According to PBE+D2, the point defect Ge_N (site 3 of 4) in ordered Ga0.75Al0.25N in P3m1, #156 (1 in 16) has a theoretical occupied-unoccupied gap of 0.000 eV.
At the PBE level, ordered In0.4Al0.6As0.8Sb0.2 in Cm, #8 shows a theoretical occupied-unoccupied gap of 0.000 eV.
At the PW91 level, Fe substituting for Mo in a sheet of MoSe2 (25% Fe) shows a theoretical occupied-unoccupied gap of 0.024 eV.
According to vdW-DF-cx, the point defect Vac_C^{0} in rhombohedral graphite (carbon) (under -0.75% of biaxial strain in the (0001) plane, 32-atom cell) (remark: doubtful: the moment doesn't fit the electron count, so bands are partly filled on this k-mesh) has a theoretical occupied-unoccupied gap of 0.000 eV.
At the HSE06 level, the point defect Vac_Si^{0} (site 1 of 2) in ordered Si0.5Ge0.5 in P6_3mc, #186 (32-atom cell) (remark: doubtful: the moment doesn't fit the electron count, so bands are partly filled on this k-mesh) shows a theoretical occupied-unoccupied gap of 0.000 eV, a net μ_spin per cell of 1 μB and a maximum atom-resolved spin moment of 0.189 μB.
At the HSE06 level, the point defect Bi_Ge in magnesium germanium nitride in P3m1, #156 (under -0.5% of biaxial strain in the (0001) plane (on the ordered crystal's own axes), 1 in 9) shows a theoretical occupied-unoccupied gap of 0.407 eV.
At the PBE+D3(BJ) level, Sc substituting for Zr in HfZr2Se6 in P-3m1 (1 in 8) shows a theoretical occupied-unoccupied gap of 0.000 eV.
At the PBEsol level, the point defect As_Si (next to 1 Ge and 3 Si) in ordered Ge0.25Si0.75 in P-6m2, #187 (1 in 24) shows a theoretical occupied-unoccupied gap of 0.000 eV.
According to HSE06, MnFeV2O7 in C2, #5 has a theoretical occupied-unoccupied gap of 1.012 eV and a maximum atom-resolved spin moment of 4.076 μB.
At the HSE06@PBE level, the point defect Au_Mg in rutile magnesium difluoride (under +1.5% of biaxial strain in the (001) plane, 1 in 8) shows a theoretical occupied-unoccupied gap of 2.580 eV, a net μ_spin per cell of 1 μB and a maximum atom-resolved spin moment of 0.652 μB.
At the PBEsol level, As substituting for Te in HgTe in P3m1 (1 in 18) shows a theoretical occupied-unoccupied gap of 0.000 eV.
According to PBEsol, antiperovskite Y3TlC has a theoretical occupied-unoccupied gap of 0.000 eV.
At the LDA level, the point defect In_Si (site 3 of 9) in ordered Ge0.1Si0.9 in Cm, #8 (1 in 27) shows a theoretical occupied-unoccupied gap of 0.000 eV.
According to PBEsol, ordered Sn0.5Ge0.5S0.5Te0.5 in R3m, #160 has a theoretical occupied-unoccupied gap of 0.180 eV.
At the PBEsol+D3(BJ) level, the point defect Vac_In^{0} (next to 1 P and 3 Sb) in ordered InAs0.25Sb0.5P0.25 in Pm, #6 (32-atom cell) shows a theoretical occupied-unoccupied gap of 0.000 eV.
According to PBE, the point defect Vac_N^{0} (site 7 of 8) in ordered SnGe1.5Si0.5N4 in Pm, #6 (28-atom cell) has a theoretical occupied-unoccupied gap of 0.000 eV.
At the HSE06@PBE level, the point defect N_O (site 1 of 2) in ordered Ge0.5Si0.5O2 in C222_1, #20 (12.5% N) shows a theoretical occupied-unoccupied gap of 2.929 eV, a net μ_spin per cell of 1 μB and a maximum atom-resolved spin moment of 0.296 μB.
At the PBEsol level, As substituting for Si (site 3 of 5) in Ge3Si5 in R3m (1 in 20) shows a theoretical occupied-unoccupied gap of 0.000 eV.
According to r2SCAN, ordered GaSb0.5As0.5 in Pmm2, #25 has a theoretical occupied-unoccupied gap of 0.000 eV.
At the PBE level, the point defect Pd_Cu in CuInPI in I2_12_12_1, #24 (12.5% Pd) shows a theoretical occupied-unoccupied gap of 0.000 eV.
According to PBEsol, the point defect Zn_Al in ordered In0.5Al0.5As0.5Sb0.5 in Pmm2, #25 (1 in 8) has a theoretical occupied-unoccupied gap of 0.000 eV and a theoretical max. energy gap near EF of 0.244 eV.
At the PBEsol level, the point defect C_N (next to 2 Al and 2 Ga) in ordered Ga0.2Al0.8N in Imm2, #44 (20% C) shows a theoretical occupied-unoccupied gap of 0.000 eV.
At the vdW-DF-C09 level, the point defect In_Se^{0} in ordered InTe0.25Se0.25S0.5 in P3m1, #156 (32-atom cell) shows a theoretical occupied-unoccupied gap of 0.000 eV.
At the HSE06 level, the point defect Ni_Y^{0} in half-Heusler YNiBi (24-atom cell) (remark: doubtful: the step to a band edge, which was taken from another method's bands, may not hold here) shows a theoretical occupied-unoccupied gap of 0.000 eV.